r2SCAN run on monoclinic CoRhSe4 in P21/c finished: formation enthalpy = -0.42 eV per atom
r2SCAN run on tetragonal CaPt2AlSn in P4/nmm finished: shortest Pt–Al bond length = 2.53 Å, shortest Pt–Sn bond length = 2.66 Å, shortest Ca–Pt bond length = 3.26 Å
r2SCAN run on tetragonal Sc3Mg2 in P4/mmm finished: average volume of scandium atoms by Bader partitioning = 20.0 Å³, average volume of magnesium atoms by Bader partitioning = 28.1 Å³
HSE06 run on K3UBr6 in P21/c finished: calculated direct band gap = 3.10 eV